DFT results

At the r2SCAN with HSE06 band edges level, the H_O defect in ZnO (zinc oxide) (dopant-favourable growth limit, (Δμ_H, Δμ_O) = (-0.71, -3.28) eV with respect to the elements) (remark: not checked against measurements) shows a defect formation energy ΔHD,q (q = +1, EF = EV) of -0.89 eV and a formation energy (EF = Eg/2) of 0.39 eV.
At the r2SCAN on r2SCAN+rVV10 geometries level, the reaction Sr-O + H2O → Sr-OH + H-O of one molecule with one Sr-O bond in amorphous SrTiO3 (at one 2.63 Å bond picked for a low transition state, with the attacked Sr bonded to 7 O, and the leaving O to 1 Ti and 3 Sr at angles of 90°, 118° and 145° to the bond) (remark: not checked against measurements; a learned potential made the glass; other bonds change too; the search is unsure in glasses with a metal) shows an energy of the pre-reaction complex relative to the gas-phase molecule and the bare glass of -0.88 eV.
At the r2SCAN+rVV10 level, the reaction MoO2Cl2 → MoO2Cl* + Cl* at a full inhibitor layer of pyridine (bound by pyridine → C5H4N* + ½ H2; 4.5 per nm²), less one molecule per cell, on clean (100) surface of TiN (surface cell area 1.78 nm²) (remark: not checked against measurements) shows a reaction energy from the separated reactants to the adsorbed products of -2.12 eV.
According to PBEsol ΔSCF on r2SCAN+rVV10 geometries, an O atom (in C6H15O3Si; bonded to C and Si; accepting an H bond from O; one of 2 alike) of the adsorbed product of the step O-H* + Si(OEt)4 → O-Si(OEt)3* + EtOH on a-InGaZnO4 functionalized with OH at 6.9 groups/nm² (areal coverage of 0.86 per square nanometer) (remark: not checked against measurements; one small patch, and a learned potential made the glass; the surface is metastable, as it has a lower form; the product may have lower forms) has an O 1s core-level shift (CLS) referenced to O bonded to C and Si in gas-phase tetraethoxysilane of -0.48 eV.
At the RPBE//r2SCAN+rVV10 level, the reaction GeH3* → GeH2* + H* (decomposition of an adsorbed fragment; the group's H moves to a surface Si atom that is three or more bonds from its site, and its Ge atom bonds to a surface Si atom that is two bonds from its site) at the two atoms of one dimer (Ge-GeH3 and Ge-H) on Si(001)-(2×1) with no spectator adsorbates around the reaction site (2.36 nm² supercell) (remark: r2SCAN+rVV10 missed its lab check on barriers; a bare dimer is flat rather than buckled in some state; a lower path may exist; a spin crossing wasn't calculated; a structure isn't fully relaxed) shows an activation energy barrier (Ea) of 0.76 eV and a reverse reaction barrier of 1.23 eV.
At the harmonic transition-state theory on RPBE//rev-vdW-DF2 level, the reaction NHN* → N2* + H* on W(110) shows a log10(kf/s⁻¹) at 200 °C of 2.3, a log10(kf/s⁻¹) at 300 °C of 4.3, a log10(kf/s⁻¹) at 400 °C of 5.6 and a log10 of the backward rate constant in site⁻¹ s⁻¹ at 300 °C and unit coverages of -0.6.
At the r2SCAN+rVV10//rev-vdW-DF2 level, CO on Co/Si-terminated CoSi(100) (remark: the same calculation in rev-vdW-DF2 missed its lab check; the slab's lower magnetic state isn't used) shows an adsorption energy, with more negative values meaning stronger binding of -2.26 eV and a formation energy referenced to gas-phase CH4, H2O and H2 of 0.81 eV.
According to r2SCAN + T-matrix and Boltzmann transport, the As_Al defect in α-alumina (charge state -2, off-center As, free-carrier scattering neglected, defect concentration 1×10²⁰ cm⁻³, directionally averaged) (remark: this method missed its lab check on dopants that give free carriers; the defect's scattering is probably a little low) has a phonon thermal conductivity at 300 K with defect-induced force-constant changes but no mass difference of 27.8 W/m-K.
At the scalar-relativistic Hartree-Fock level, a pair of neutral Ru and W atoms in vacuum (lowest-lying state found, measured from the free-atom dissociation limit) (remark: not checked against measurements; lacks spin-orbit coupling, which matters here) shows an interaction energy at a separation of 1.8 Å of 5.077 eV and an interaction energy at a separation of 2 Å of 2.456 eV.
According to DFT (r2SCAN), an In atom (bonded to 5 O; to 6 O without the defect; 2.38 Å from the defect) at an O vacancy holding one H (charge +1; as H on metal; the missing O was bonded to 3 In and 1 Ga; nearest metals Ga at 1.8 Å, In at 2.3 Å, In at 2.4 Å, In at 2.8 Å and In at 3.7 Å) in amorphous indium gallium oxide with an atomic In:Ga ratio of 3:1 (remark: not checked against measurements; a learned potential made the glass; without the cell's charged background, about 0.2 eV higher per unit of positive charge; with the core hole its sign may differ) has an In 1s binding energy shift without final-state effects, relative to the In average in the defect-free film of 0.35 eV and an initial-state ΔBE(In 1s) vs. the same atom without the defect of 0.29 eV.
At the HISS level, F on O's site in amorphous In-Ga oxide (In:Ga = 1:5) (at an O site originally bonded to Ga at 1.84 Å, Ga at 1.90 Å, Ga at 1.98 Å) (remark: a learned potential made the glass; not checked against measurements; one site in one model) shows a reaction energy for filling the oxygen vacancy with ½F2 (charge state 0 → +1, Fermi level at the CBM, negative if favorable) of -4.06 eV and a reaction energy for filling the oxygen vacancy with ½F2 (charge state +2 → +1, Fermi level at the CBM, negative if favorable) of -5.03 eV.
At the r2SCAN+rVV10 level, a shorted parallel-plate capacitor made of (0001)-oriented WZ Al0.67Sc0.33N and (111)-oriented, silicon-terminated NiSi2 electrodes (8 cation planes thick, ordered alloy with zigzag chains of the rarer cation, fluorite-type NiSi2 strained to fit the film, abrupt single-domain model, polarized from bottom to top, with one N moved from the film's outermost layer into the electrode at the bottom interface, one per 83 Å², neutral cell, planes counted from the interface that the polarization points away from) (remark: not checked against measurements; an electrode reconstructed; the defect is spread over several sites) shows a Bader charge averaged over the cations in cation plane 1 of 2.05 e, a Bader charge averaged over the cations in cation plane 2 of 2.23 e, a Bader charge averaged over the cations in cation plane 3 of 2.23 e, a Bader charge averaged over the cations in cation plane 4 of 2.23 e, a Bader charge averaged over the cations in cation plane 5 of 2.23 e and a Bader charge averaged over the cations in cation plane 6 of 2.23 e.
According to r2SCAN + a Boltzmann size-effect model, fcc lead ((001)-oriented single crystal, current in the (001) plane at 90° to [110], completely diffuse boundary scattering at the surfaces) (remark: not checked against measurements; the phonons aren't converged; the lattice has imaginary phonons at 295 K in one or more functionals) has a square-wire resistivity at 295 K and 5 nm linewidth of 34.8 μΩ·cm, a square-wire resistivity at 295 K and 10 nm linewidth of 25.8 μΩ·cm and a square-wire resistivity at 295 K and 20 nm linewidth of 21.5 μΩ·cm.
At the ωB97M-V//r2SCAN+rVV10 level, CH4 adsorbed on hydroxylated monoclinic ZrO2(-111), with 4.5 bridging OH per nm² (coverage 0.75 per nm², intact) (remark: not checked against measurements) shows an Ead (negative values indicate attraction to the surface) of -0.30 eV.
At the ωB97M-V/C-PCM//B3LYP-D4 level, Mo–O bond cleavage in MoO2(OH)-OMoO2OH (MoO3 cluster model) by two HF molecules in aqueous solution (pathway with the new ligand coordinating to the metal first, 3 additional explicit waters, preformed etchant complex at 1 mol/L) (remark: this method missed its lab check; in ωB97M-V/SMD it lies below a neighboring minimum, so is no barrier from that side; includes the metal's uptake of water; the metal may hold too few waters; forms with a further bridge, which can be much lower, were left out) shows a relative Gibbs energy of TS4 (Mo-O bond breaking, 25 °C, separated reactants set to zero) of -10.3 kJ mol⁻¹.
According to DFT (r2SCAN), a Zn atom (neighbours O at 1.97, 1.97, 2.00 and 2.04 Å; nearest metal Zn at 2.87 Å; 3.69 Å from the defect) at an O vacancy (charge +2; the missing O was bonded to 3 In and 1 Zn; nearest metals In at 2.0 Å, In at 2.2 Å, In at 2.6 Å, Zn at 2.8 Å and Zn at 2.9 Å) in amorphous In-Zn oxide (In:Zn = 1:3) (remark: not checked against measurements; a learned potential made the glass; includes a lasting rearrangement of the glass; without the cell's charged background, about 0.2 eV higher per unit of positive charge; with the core hole its sign may differ) has a Zn 1s binding energy shift without final-state effects, relative to the Zn average in the defect-free film of 0.28 eV and an initial-state ΔBE(Zn 1s) vs. the same atom without the defect of 0.44 eV.
At the transition-state theory on PBE0-D3(BJ) level, the gas-phase reaction As(NiPr2)3 → AsH(NiPr2)2 + iPrN=CMe2 (remark: not checked against measurements) shows a log10(k∞/s⁻¹) at 200 °C of -14.4, a log10(k∞/s⁻¹) at 300 °C of -9.5 and a log10(k∞/s⁻¹) at 400 °C of -6.0.
According to r2SCAN on r2SCAN+rVV10 geometries, an F atom (in a molecule with no bond to the surface; bonded to Cl) of intact adsorbed ClF3 on amorphous SiO2 with 4.1 OH per nm² (coverage 0.69 per nm²) (remark: one small patch, and a learned potential made the glass; the surface is metastable, as it has a lower form; less sure, as electrons probably drifted into a level that the hole pulls down) has a Q_Bader of F (final state, incl. core-hole charge) of 0.14 e and a screening electrons gained by the adsorbate with the core hole (Bader count, which overstates charge transfer) of 0.34.
At the PBEsol ΔSCF on r2SCAN+rVV10 geometries level, a C atom (in C5H5Ru; bonded to H, 2 C and Ru; one of 5 alike) of the adsorbed product of the step RuCp2 → Ru(C5H5)* + C5H5* on bare Mo(110) (coverage 0.89 per nm²) (remark: its lab check passed, but had no case like this; the product may have lower forms) shows a C 1s core-level binding energy (CLBE, Fermi-level reference, aligned to one measured peak) of 284.52 eV.
At the DD-RSH-CAM level, As on O's site in HfZrO4 in P21 (an ordered alloy, on the 2a site with 2 Zr + 1 Hf + 1 O neighbours at a mean 2.21 Å) (remark: this method missed its lab check) shows a trap level Et − Ev (3+/5+) of 3.04 eV, a trap depth Ec − Et (3+/5+) of 3.70 eV, a trap level Et − Ev (+/3+) of 3.35 eV, a trap depth Ec − Et (+/3+) of 3.39 eV, a trap level Et − Ev (−/+) of 3.95 eV and a trap depth Ec − Et (−/+) of 2.79 eV.
At the DFT (r2SCAN) level, an O atom (bonded to 1 In, 1 Ga and 2 Zn; 2.53 Å from the defect) at an O vacancy (charge 0; the missing O was bonded to 1 In and 2 Ga; nearest metals Ga at 1.5 Å, Ga at 1.6 Å, In at 2.7 Å, Zn at 3.3 Å and In at 3.5 Å) in amorphous In-Ga-Zn-O (In:Ga:Zn = 1:3:2) (remark: such values missed their lab check; a learned potential made the glass) shows a C_Q(¹⁷O) of 2.40 MHz and an asymmetry parameter of the nuclear quadrupole interaction of 0.50.
According to hybrid DFT (HSE06), a vacancy of Mo in free-standing monolayer 2H-MoS2 (remark: not checked against measurements) has a defect formation energy in the neutral charge state, with the Mo chemical potential set by bcc Mo of 8.03 eV, a ΔEf, neutral charge state, Mo-rich conditions of 8.03 eV and a ΔEf, neutral charge state, S-rich conditions of 5.11 eV.
At the CCSD(T)//ωB97X-D3(BJ) level, the gas-phase dissociation POF2 → POF + F (remark: not checked against measurements) shows a ΔE_diss(0 K) of 3.16 eV.
According to r2SCAN+rVV10, epitaxial Rh strained to the in-plane lattice of Zr(0001) (3 atomic layers) (remark: the slab's magnetism may be an artefact) has a work function (WF) of 4.44 eV, a min. distance, first deposited layer to substrate zirconium atoms of 2.60 Å, a magnitude of the topmost atomic layer's Hirshfeld magnetic moment per atom (spin only) of 1.49 μ_B and an Ed − EF of the surface layer of -1.67 eV.